Computed values

With r2SCAN, we obtain for a Ga atom (bonded to 5 O; 2.84 Å from the defect) at interstitial H (charge -1; as H on metal; nearest metals Ga at 1.6 Å, Ga at 2.3 Å, Ga at 2.4 Å, Ga at 2.8 Å and Ga at 3.0 Å) in a-In-Ga-O (cation ratio In:Ga = 1:5) (remark: not checked against measurements; a learned potential made the glass; usually not the lowest form at this charge; without the cell's charged background, about 0.2 eV higher per unit of positive charge; with the core hole its sign may differ) a Ga 1s binding energy shift in the initial-state approximation, relative to the Ga mean in the pristine film of -0.45 eV and an initial-state Ga 1s core-level binding energy shift relative to the same atom in the defect-free structure of 0.01 eV.
Calculations on a Ga atom (bonded to 4 O; to 5 O without the defect; 2.53 Å from the defect) at an O vacancy holding two H (charge +2; as one H on metal and a hydroxyl; the missing O was bonded to 3 Ga; nearest metals Ga at 1.6 Å, Ga at 2.6 Å, Ga at 3.0 Å, Ga at 3.3 Å and Ga at 3.3 Å) in a-Ga-Zn-O (cation ratio Ga:Zn = 5:1) with r2SCAN (remark: not checked against measurements; a learned potential made the glass; without the cell's charged background, about 0.2 eV higher per unit of positive charge; with the core hole its sign may differ) yield a Ga 1s binding energy shift in the initial-state approximation, relative to the Ga mean in the pristine film of 0.22 eV and an initial-state Ga 1s core-level binding energy shift relative to the same atom in the defect-free structure of 0.22 eV.
With r2SCAN, we obtain for a Ga atom (bonded to 4 O; to 5 O without the defect; 2.35 Å from the defect) at interstitial H (charge -1; as a hydroxyl; nearest metals Ga at 2.4 Å, Ga at 2.4 Å, Ga at 2.5 Å, Ga at 2.7 Å and In at 2.9 Å) in a-In-Ga-O (cation ratio In:Ga = 1:2) (remark: not checked against measurements; a learned potential made the glass; metals trap two of the electrons, and in HSE06 such forms are almost never as stable as charge +1; includes a lasting rearrangement of the glass; without the cell's charged background, about 0.2 eV higher per unit of positive charge; with the core hole its sign may differ) a Ga 1s binding energy shift in the initial-state approximation, relative to the Ga mean in the pristine film of 0.39 eV and an initial-state Ga 1s core-level binding energy shift relative to the same atom in the defect-free structure of 0.02 eV.
With r2SCAN, we obtain for a Ga atom (bonded to 4 O; 3.88 Å from the defect) at an O vacancy holding one H (charge -1; as H on metal; the missing O was bonded to 1 In and 2 Ga; nearest metals In at 1.7 Å, Ga at 1.9 Å, Ga at 1.9 Å, Ga at 3.2 Å and Ga at 3.6 Å) in amorphous In-Ga-Zn oxide (In:Ga:Zn = 1:4:1) (remark: not checked against measurements; a learned potential made the glass; metals trap two of the electrons, and in HSE06 such forms are almost never as stable as charge +1; without the cell's charged background, about 0.2 eV higher per unit of positive charge; with the core hole its sign may differ) a Ga 1s binding energy shift in the initial-state approximation, relative to the Ga mean in the pristine film of -0.24 eV and an initial-state Ga 1s core-level binding energy shift relative to the same atom in the defect-free structure of -0.13 eV.
Calculations on a Ga atom (bonded to 5 O; 2.84 Å from the defect) at interstitial H (charge -1; as a hydroxyl; nearest metals Ga at 2.5 Å, Ga at 2.5 Å, Ga at 2.8 Å, Ga at 2.9 Å and Ga at 3.1 Å) in amorphous Ga2O3 with r2SCAN (remark: not checked against measurements; a learned potential made the glass; metals trap two of the electrons; without the cell's charged background, about 0.2 eV higher per unit of positive charge; with the core hole its sign may differ) yield a Ga 1s binding energy shift in the initial-state approximation, relative to the Ga mean in the pristine film of -0.52 eV and an initial-state Ga 1s core-level binding energy shift relative to the same atom in the defect-free structure of -0.10 eV.
Calculations on a Ga atom (bonded to 5 O; to 4 O without the defect; 3.14 Å from the defect) at interstitial H (charge -1; as a hydroxyl; nearest metals In at 2.4 Å, Ga at 2.6 Å, In at 2.8 Å, Ga at 3.1 Å and Ga at 3.3 Å) in a-In-Ga-O (cation ratio In:Ga = 1:1) with r2SCAN (remark: not checked against measurements; a learned potential made the glass; metals trap two of the electrons, and in HSE06 such forms are almost never as stable as charge +1; without the cell's charged background, about 0.2 eV higher per unit of positive charge; with the core hole its sign may differ) yield a Ga 1s binding energy shift in the initial-state approximation, relative to the Ga mean in the pristine film of -0.36 eV and an initial-state Ga 1s core-level binding energy shift relative to the same atom in the defect-free structure of -0.21 eV.
Calculations on a Ga atom (bonded to 5 O; 3.83 Å from the defect) (the higher in shift of 2 such) at interstitial H (charge -1; as H on metal; nearest metals Ga at 1.8 Å, In at 1.9 Å, Ga at 2.5 Å, Ga at 2.9 Å and Ga at 3.1 Å) in amorphous In-Ga oxide (In:Ga = 2:1) with r2SCAN (remark: not checked against measurements; a learned potential made the glass; usually not the lowest form at this charge; without the cell's charged background, about 0.2 eV higher per unit of positive charge; with the core hole its sign may differ) yield a Ga 1s binding energy shift in the initial-state approximation, relative to the Ga mean in the pristine film of 0.11 eV and an initial-state Ga 1s core-level binding energy shift relative to the same atom in the defect-free structure of 0.01 eV.
With r2SCAN, we obtain for a Ga atom (bonded to 5 O; to 4 O without the defect; 3.39 Å from the defect) at an O vacancy (charge +2; the missing O was bonded to 2 Ga and 1 Zn; nearest metals Zn at 2.2 Å, Ga at 2.9 Å, Ga at 3.4 Å, Ga at 3.4 Å and Zn at 3.4 Å) in amorphous Ga-Zn oxide (Ga:Zn = 2:1) (remark: not checked against measurements; a learned potential made the glass; includes a lasting rearrangement of the glass; without the cell's charged background, about 0.2 eV higher per unit of positive charge; with the core hole its sign may differ) a Ga 1s binding energy shift in the initial-state approximation, relative to the Ga mean in the pristine film of 0.32 eV and an initial-state Ga 1s core-level binding energy shift relative to the same atom in the defect-free structure of 0.01 eV.
Calculations on a Ga atom (bonded to 4 O; 3.38 Å from the defect) at an O vacancy with one H 2.6 Å away (charge -1; as H on metal; the missing O was bonded to 1 Ga and 3 Zn; the metals nearest to the vacant site are Ga at 1.5 Å, Zn at 1.7 Å, Zn at 1.8 Å, Zn at 3.0 Å and Ga at 3.3 Å) in amorphous In-Ga-Zn oxide (In:Ga:Zn = 1:3:2) with r2SCAN (remark: not checked against measurements; a learned potential made the glass; metals trap two of the electrons, and in HSE06 such forms are almost never as stable as charge +1; without the cell's charged background, about 0.2 eV higher per unit of positive charge; with the core hole its sign may differ) yield a Ga 1s binding energy shift in the initial-state approximation, relative to the Ga mean in the pristine film of 0.06 eV and an initial-state Ga 1s core-level binding energy shift relative to the same atom in the defect-free structure of -0.06 eV.
With r2SCAN, we obtain for a Ga atom (bonded to 4 O; 3.41 Å from the defect) at interstitial H (charge +1; as a hydroxyl; nearest metals Ga at 2.4 Å, Ga at 2.6 Å, In at 2.7 Å, Ga at 2.8 Å and Ga at 3.0 Å) in a-InGaZnO (In:Ga:Zn = 2:3:1) (remark: not checked against measurements; a learned potential made the glass; without the cell's charged background, about 0.2 eV higher per unit of positive charge; with the core hole its sign may differ) a Ga 1s binding energy shift in the initial-state approximation, relative to the Ga mean in the pristine film of 0.34 eV and an initial-state Ga 1s core-level binding energy shift relative to the same atom in the defect-free structure of 0.03 eV.
With r2SCAN, we obtain for a Ga atom (neighbours O at 1.82, 1.83, 1.84 and 1.87 Å; nearest metal Zn at 2.96 Å) in a-InGaZnO (In:Ga:Zn = 2:1:3) (quenched structure 5, no defects) (remark: not checked against measurements; a learned potential made the glass) a Ga 1s binding energy shift in the initial-state approximation, relative to the Ga mean in the pristine film of -0.03 eV.
Calculations on a Ga atom (bonded to 4 O; 2.57 Å from the defect) at interstitial H (charge +1; as a hydroxyl; nearest metals In at 2.5 Å, Ga at 2.6 Å, In at 2.7 Å, In at 2.7 Å and In at 2.7 Å) in a-InGaZnO (In:Ga:Zn = 3:1:1) with r2SCAN (remark: not checked against measurements; a learned potential made the glass; without the cell's charged background, about 0.2 eV higher per unit of positive charge; with the core hole its sign may differ) yield a Ga 1s binding energy shift in the initial-state approximation, relative to the Ga mean in the pristine film of -0.30 eV and an initial-state Ga 1s core-level binding energy shift relative to the same atom in the defect-free structure of 0.08 eV.
With r2SCAN, we obtain for a Ga atom (bonded to 4 O; 3.61 Å from the defect) at an O vacancy with one H 3.7 Å away (charge -1; as H on metal; the missing O was bonded to 1 Ga and 3 Zn; the metals nearest to the vacant site are Ga at 1.3 Å, Ga at 1.7 Å, Zn at 2.3 Å, Zn at 3.3 Å and Zn at 3.4 Å) in a-InGaZnO (In:Ga:Zn = 1:3:6) (remark: not checked against measurements; a learned potential made the glass; metals trap two of the electrons, and in HSE06 such forms are almost never as stable as charge +1; without the cell's charged background, about 0.2 eV higher per unit of positive charge; with the core hole its sign may differ) a Ga 1s binding energy shift in the initial-state approximation, relative to the Ga mean in the pristine film of 0.11 eV and an initial-state Ga 1s core-level binding energy shift relative to the same atom in the defect-free structure of 0.04 eV.
With r2SCAN, we obtain for a Ga atom (bonded to 4 O; 3.77 Å from the defect) at interstitial H (charge -1; as H on metal; nearest metals Zn at 1.7 Å, Zn at 2.0 Å, Zn at 2.4 Å, Zn at 2.5 Å and Zn at 2.9 Å) in a-Ga-Zn-O (cation ratio Ga:Zn = 1:5) (remark: not checked against measurements; a learned potential made the glass; usually not the lowest form at this charge; without the cell's charged background, about 0.2 eV higher per unit of positive charge; with the core hole its sign may differ) a Ga 1s binding energy shift in the initial-state approximation, relative to the Ga mean in the pristine film of -0.08 eV and an initial-state Ga 1s core-level binding energy shift relative to the same atom in the defect-free structure of -0.18 eV.
With r2SCAN, we obtain for a Ga atom (bonded to 4 O; 3.71 Å from the defect) at an O vacancy holding one H (charge -1; as H on metal; the missing O was bonded to 2 Ga and 1 Zn; nearest metals Ga at 1.2 Å, Ga at 1.8 Å, Zn at 2.1 Å, Ga at 3.4 Å and Ga at 3.7 Å) in a-Ga-Zn-O (cation ratio Ga:Zn = 1:1) (remark: not checked against measurements; a learned potential made the glass; metals trap two of the electrons; without the cell's charged background, about 0.2 eV higher per unit of positive charge; with the core hole its sign may differ) a Ga 1s binding energy shift in the initial-state approximation, relative to the Ga mean in the pristine film of 0.27 eV and an initial-state Ga 1s core-level binding energy shift relative to the same atom in the defect-free structure of 0.17 eV.